First-principles data

amorphous 2:1:2 indium-gallium-zinc oxide, H atom (neighbours Zn at 1.69 Å (which has 3 O), In at 1.95 Å (4 O); nearest O at 2.68 and 2.75 Å) at an O vacancy holding one H (charge +1; as H on metal; the missing O was bonded to 3 In and 1 Zn; nearest metals Zn at 1.8 Å, In at 2.2 Å, In at 2.4 Å, In at 2.6 Å and In at 3.2 Å) by HSE06 on r2SCAN geometries (remark: such values missed their lab check, which had only other elements; a learned potential made the glass) => quadrupole coupling C_Q of ²H -0.040 MHz, field-gradient asymmetry η 0.87
gas-phase reaction e + TaCl4(O2CH) → TaCl3(O2CH) + Cl⁺ + 2e by r2SCAN-D4//ωB97X-D3(BJ) (remark: not checked against measurements) => thermochemical threshold energy at 0 K 17.04 eV
amorphous Al2O3 with 7.2×10¹⁴ OH/cm², dicarbonyl(methylcyclopentadienyl)(nitrosyl)molybdenum adsorbed on a full inhibitor layer of bis(dimethylamino)dimethylsilane (bound by SiMe2(NMe2)2 + H* → SiC4H12N* + C2H7N; 1.8 per nm²), 1.11 nm² supercell by r2SCAN+rVV10 (remark: one patch of a glass that a learned potential made; the slab has a lower form) => shortest distance from the molecule's O to the surface's H 2.09 Å, height of the precursor's Mo above the undisturbed layer's top heavy atom 1.5 Å, net Bader charge of the adsorbed molecule -0.02 e
water-induced rupture of the Si–Si bond in the model SiGe cluster SiH2(OH)-Si(SiH3)(GeH3)2 in aqueous medium, direct pathway with no adduct intermediate, in pure water, 3 extra water molecules treated explicitly by ωB97M-V/C-PCM//B3LYP-D4 (remark: this method missed its lab check; the change with temperature is unreliable) => log10 of the Eyring rate per bond in s⁻¹ (80 °C, in pure water) -1.8, log10 of the Eyring rate per bond in s⁻¹ (160 °C, in pure water) -0.8
adsorbed SiF2I on Si-terminated tetragonal WSi2(112) by rev-vdW-DF2 (remark: some starts fell apart, so it may be short-lived) => net Bader charge on the adsorbate -0.27 e, work function change on adsorption (one adsorbate per 1.24 nm²) 0.43 eV, highest harmonic wavenumber of the adsorbate 877 cm-1
amorphous SiO2 with 4.1×10¹⁴ OH/cm², reaction O-[C2H6ClSi]* + MoCl5 → O-MoCl4* + [C2H6ClSi]Cl at a full inhibitor layer of dichlorodimethylsilane (bound by SiMe2Cl2 + H* → SiC2H6Cl* + HCl; 2.8 per nm²), less one molecule per cell,, 1.45 nm² supercell by optB88-vdW//r2SCAN+rVV10 (remark: not checked against measurements; one patch of a glass that a learned potential made; the slab has a lower form) => reaction energy (from the separated reactants to the adsorbed products) -0.02 eV, reaction energy (from the separated reactants to the separated products) 0.03 eV
Al(CH3CH(CH2)CH3)3 adsorbed on Al-terminated θ-CuAl2(001) precovered with 21.9 Cu per nm², surface cell area 1.83 nm² by rev-vdW-DF2 (remark: this method missed its lab check on clean surfaces; the layer has a lower arrangement that the search missed; the layer is metastable) => adsorption energy (negative if bound) -2.22 eV
borophosphosilicate glass (BPSG) with 3 B and 2 P atoms per 14 Si atoms (Si28B6P4O75 cell), one triplet O2 molecule by transition-state theory on PBE0-D3(BJ) on r2SCAN+rVV10 geometries (remark: not checked against measurements; the glass is a bond-switching model; the search can miss sites where the gas takes an electron or reacts; uncertain by an order of magnitude or more; a real film may be far more permeable) => log10 of the permeability in mol/(m s Pa) (dilute gas, 25 °C, median over 5 cells) -27.4, log10 of the permeability in mol/(m s Pa) (dilute gas, 200 °C, median over 5 cells) -22.8, log10 of the permeability in mol/(m s Pa) (dilute gas, 400 °C, median over 5 cells) -20.4, log10 of the permeability in mol/(m s Pa) (dilute gas, 900 °C, median over 5 cells) -17.9
wz-GaN:Zn,Ta with 4.17% Zn and 2.08% Ta as percentages of all cation sites, fully relaxed, single Ga45Zn2TaN48 SQS, single domain by r2SCAN+rVV10 (remark: this method missed its lab check) => piezoelectric constant d33 2.9 pm/V, piezoelectric constant d31 -1.5 pm/V, piezoelectric constant d15 -3.2 pm/V, piezoelectric constant d33,f of a clamped film (along c) 2.13 pm/V
amorphous In-Zn oxide (In:Zn = 1:1), O atom (of a hydroxyl; neighbours Zn at 2.08 Å (which has 4 O), Zn at 2.08 Å (4 O), Zn at 2.23 Å (4 O); H at 0.971 Å; 0.97 Å from the defect) at interstitial H (charge +1; as a hydroxyl; nearest metals Zn at 2.5 Å, Zn at 2.6 Å, Zn at 2.6 Å, Zn at 2.7 Å and Zn at 2.7 Å), 1 eV broadening, energy scale calibrated to ZnO's measured peak by r2SCAN with half a core hole (remark: not checked against measurements; a learned potential made the glass; the structure isn't a minimum in HSE06; includes a lasting rearrangement of the glass) => peak cross-section of the O K-edge absorption (1st of 3 peaks) 1.21 Mb, peak cross-section of the O K-edge absorption (2nd of 3 peaks) 1.25 Mb, peak cross-section of the O K-edge absorption (3rd of 3 peaks) 0.71 Mb
gas-phase dissociative electron attachment e⁻ + Hf(NMe2)3(OiPr) → Hf(NMe2)3⁻ + OiPr by r2SCAN-D4//ωB97X-D3(BJ) (remark: not checked against measurements) => thermochemical threshold energy at 0 K 5.06 eV
hydrogen-occupied oxygen vacancy (one H) in a-In-Ga-Zn-O, metal atomic ratio In:Ga:Zn = 1:1:4, charge state +1, H bonded to two Ga atoms (1.61 and 1.89 Å), closest O 2.35 Å away from H by r²SCAN (remark: a learned potential made the glass; this method's wavenumbers just missed their lab check) => highest harmonic wavenumber of H 1719 cm-1, Bader charge of H -0.45 e
Cu adatom (single) on Cu(100), top layer Cu_3Zn in composition by GGA-PBEsol (remark: the same calculation in r2SCAN+rVV10 missed its lab check on metal adatoms; the added element's arrangement is assumed) => adsorption energy from the free atom (negative if bound) -3.298 eV
Pt2Si (#139), Pt excess of 0.2 at.% by RPBE + dilute-defect thermodynamics (remark: the same calculation in r2SCAN missed its lab check on diffusion in compounds; a lower path may exist) => effective activation energy at 300 °C of diffusion by the Si vacancy, formation plus migration (along c) 3.51 eV, effective activation energy at 300 °C of diffusion by the Pt antisite-vacancy pair, formation plus migration (along c) 3.50 eV, effective activation energy at 300 °C of diffusion by the Si antisite-vacancy pair, formation plus migration (along c) 6.37 eV, effective activation energy at 300 °C of diffusion by the divacancy, formation plus migration (along c) 2.82 eV, effective activation energy at 300 °C of diffusion by the Si interstitial, formation plus migration (along c) 5.16 eV
organosilicate glass (SiCOH) with 25% of its bridges as Si-CH2-Si (Si32C16O48H32 model), one CH4 molecule, bottleneck site of one cell, centred 1.76 Å from the nearest atom of the original gas-free glass, encircled by 8 Si, 3 C and 5 O ring atoms, nearest contact hydrogen to hydrogen at 1.90 Å by r2SCAN+rVV10 (remark: the glass is a bond-switching model) => length of the hop over the barrier 4.0 Å, largest net move of an atom of the glass in the hop over the barrier 1.9 Å, barrier of that single hop from its shallower side (at coarser settings) 0.05 eV, barrier of that single hop from its deeper side (at coarser settings) 1.02 eV
monoclinic HfO2, space group P21/c, doped with samarium (6.25% of cation sites) and containing 1.56% compensating oxygen vacancies, no applied stress, one SQS realization with cell contents Hf30Sm2O63 by r2SCAN+rVV10 (remark: not checked against measurements) => Hill bulk modulus 196 GPa, Hill shear modulus 94 GPa
Au (#225), freestanding 1.86 nm (100) film, d = 9 ML, current parallel to [011], T = 300 K by r²SCAN (remark: not checked against measurements) => ballistic conductance per width (Fermi level shifted by -0.2 eV) 20.6 G₀/nm, ballistic conductance per width (Fermi level shifted by -0.1 eV) 20.5 G₀/nm, ballistic conductance per width (Fermi level shifted by +0.1 eV) 20.8 G₀/nm, ballistic conductance per width (Fermi level shifted by +0.2 eV) 21.6 G₀/nm
O vacancy holding two H in amorphous In-Ga-Zn oxide (In:Ga:Zn = 2:1:1), site-averaged value by HISS (remark: a learned potential made the glass; not checked against measurements) => lowest single-hop barrier (charge 0, H moves among the metals) 0.60 eV, lowest single-hop barrier (charge 0, from two H on metals to one H on metal and a hydroxyl) 1.21 eV
GaInO4Zn (#10), manganese at the gallium position, ordered-cation model, N↑ − N↓ equivalent to 4 μB at q = 0 and 5 μB at q = -1 by HSE => mass-weighted displacement ΔQ between the charge states (0/-1) 2.64 amu^½ Å, largest displacement of an atom between the charge states (0/-1) 0.26 Å
surface reaction MoHO2F* + H* ⟶ MoO2F* + H2* on the Mo(110) slab by optB88-vdW//rev-vdW-DF2 (remark: this method puts whole depositions too far uphill) => reaction energy (each species adsorbed separately) 0.77 eV
CoSi2 (Fm-3m), free-standing 1.24 nm thick (100) film, 9 atomic layers, both faces Si-terminated by r²SCAN (remark: this method missed its lab check on elements' work functions) => work function 4.85 eV
hydroxylated monoclinic HfO2(-111) surface (2.3 terminal OH/nm², 2.3 bridging OH/nm²), surface O atom (bonded to 3 Hf, and to Hf of the adsorbate; 1.3 Å below the adsorbate-free surface's top heavy atom) beside the adsorbed product of the step O-Hf(OMe)3* + H2O → O-Hf(OH)(OMe)2* + MeOH (earlier: Hf(OMe)4 monomer binds at O-H and loses OMe as MeOH), surface coverage 0.76 nm⁻² by r2SCAN ΔSCF on r2SCAN+rVV10 geometries (remark: its lab check passed, but had no case like this; the product may have lower forms) => core-level O 1s binding energy (from the vacuum level of the adsorbate-free surface, calibrated to one measured line) 535.34 eV, core-level O 1s binding-energy shift (relative to the substrate's own line) 0.13 eV, initial-state part of the O 1s shift (relative to the substrate's own line) -0.03 eV, final-state (screening) part of the O 1s shift (relative to the substrate's own line) 0.16 eV
N in place of one Si atom in the top plane of the Si-terminated tetragonal MoSi2(112) surface, N relaxes off the site by RPBE on rescaled rev-vdW-DF2 geometries (remark: the same calculation in rev-vdW-DF2 missed its lab check on pure metals) => substitution energy (N taken from gaseous NH3 minus 3/2 H2, Si returned to solid Si) 2.13 eV, segregation energy (from the like site 4.4 Å deep, negative if this site is favored) -2.21 eV
reaction CCC* → C2* + C* on Si-terminated TiSi(210) (axes b < c < a) by harmonic transition-state theory on r2SCAN+rVV10//rev-vdW-DF2 (remark: the same calculation in rev-vdW-DF2 missed its lab check on barriers; the surface itself rearranges) => log10 of the forward rate constant in s⁻¹ (200 °C) -9.3, log10 of the forward rate constant in s⁻¹ (300 °C) -5.4, log10 of the forward rate constant in s⁻¹ (400 °C) -2.6, log10 of the backward rate constant in s⁻¹ (300 °C, per site at unit coverages) 1.9
all-amorphous ZrO2-on-Al2O3 stack, O vacancy (charge +2; 0.6 Å into the amorphous ZrO2 from the interface; nearest its centre are O at 1.7 Å, Al at 2.1 Å and Zr at 2.1 Å) in a stack by PBEsol on HSE06 geometries (remark: atoms' shifts narrowly missed their lab check; one small model of the interface; includes a wider rearrangement of the stack) => initial-state O 1s binding-energy shift caused by the defect (one atom 2.6 Å from the defect's centre, the lower in value of 2 sorts there) 0.17 eV, initial-state O 1s binding-energy shift caused by the defect (one atom 2.6 Å from the defect's centre, the higher in value of 2 sorts there) 0.56 eV, initial-state O 1s binding-energy shift caused by the defect (one atom 2.8 Å from the defect's centre, the lower in value of 2 sorts there) 0.26 eV, initial-state O 1s binding-energy shift caused by the defect (mean over 2 atoms 2.8 Å from the defect's centre, the higher in value of 2 sorts there) 0.55 eV, initial-state Zr 3d binding-energy shift caused by the defect (one atom 3.0 Å from the defect's centre) 0.34 eV, initial-state Zr 3d binding-energy shift caused by the defect (one atom 3.1 Å from the defect's centre) 0.51 eV
the reaction ring-C6* → chain-C6* on Al-terminated Al3Ta(110), chain-C6: a chain of bare carbon atoms, ring-C6: a ring of bare carbon atoms by harmonic transition-state theory on RPBE//rev-vdW-DF2 (remark: the surface itself rearranges) => log10 of the forward rate constant in s⁻¹ (200 °C) 8.7, log10 of the forward rate constant in s⁻¹ (300 °C) 9.6, log10 of the forward rate constant in s⁻¹ (400 °C) 10.2, log10 of the backward rate constant in s⁻¹ (300 °C) -3.5
wurtzite-structure ZnO with 4.17% of its cation sites occupied by Mg, no applied stress, one SQS realization with cell contents Zn46Mg2O48 by r2SCAN+rVV10 => density 5.650 g/cm³, effective polar phonon frequency (perpendicular to c) 410 cm-1, effective polar phonon frequency (along c) 387 cm-1
amorphous indium gallium oxide with an atomic In:Ga ratio of 3:1, O atom (neighbours In at 2.11 Å (which has 4 O), In at 2.19 Å (6 O), In at 2.27 Å (6 O), In at 2.45 Å (5 O); 2.59 Å from the defect) at an O vacancy (charge +2; the missing O was bonded to 3 In; nearest metals In at 2.3 Å, In at 2.5 Å, In at 2.6 Å, In at 2.6 Å and Ga at 3.5 Å) by LAK ΔSCF on r2SCAN geometries (remark: not checked against measurements; a learned potential made the glass; without the cell's charged background, about 0.2 eV higher per unit of positive charge) => core-level O 1s binding-energy shift (relative to its element's mean in the defect-free film) 0.25 eV
SiF3-NHSiH3 + H2SO4 reaction in water (Si–N bond breaking, silicon nitride cluster model), associative route in 1 M pre-associated etchant with 3 extra explicit solvent waters by ωB97M-V/SMD//B3LYP-D4 (remark: this method missed its lab check; the change with temperature is unreliable; rough, as its top isn't a saddle; ωB97M-V's Si-N barriers are far below those from measured etch rates) => Gibbs energy barrier at 80 °C (largest rise from the reactants or any minimum reached first, even off the path) 51.4 kJ/mol, log10 of the Eyring rate per bond in s⁻¹ (80 °C, 1 mol/L of preassociated etchant) 5.3, Gibbs energy barrier at 160 °C (largest rise from the reactants or any minimum reached first, even off the path) 67.0 kJ/mol, log10 of the Eyring rate per bond in s⁻¹ (160 °C, 1 mol/L of preassociated etchant) 4.9
Σ5 (310)[001] symmetric tilt grain boundary in CsCl-type RuAl by GGA-PBEsol (remark: not checked against measurements) => work of separation 3.85 J/m²
hydroxylated wurtzite ZnO(0001), with 5.6 bridging OH per nm², O atom (bonded to H and C, and to Zn of the surface; donating an H bond to O) of intact adsorbed MeOH, coverage 0.92 per nm² by r2SCAN ΔSCF on r2SCAN+rVV10 geometries (remark: not checked against measurements; the slab has an unscreened polarization field; a bond of the surface opens) => core-level O 1s binding-energy shift (relative to O bonded to H and C in gaseous MeOH) -3.09 eV, initial-state part of the O 1s shift (relative to O bonded to H and C in gaseous MeOH) -0.74 eV, final-state (screening) part of the O 1s shift (relative to O bonded to H and C in gaseous MeOH) -2.35 eV
zincblende GeSi, sulfur at the silicon position, ordered phase of the alloy, minimum-energy defect configuration at each q by HSE (remark: not checked against measurements) => isotropic principal value of the elastic dipole (positive if it expands the crystal) (charge 0) 2.2 eV